Simulation summary

formula & symmetry & theory & volume [Å³/atom] \\
\hline
LiMnF$_{4}$ & P2$_{1}$/c, monoclinic & r²SCAN+rVV10 & 10.7 \\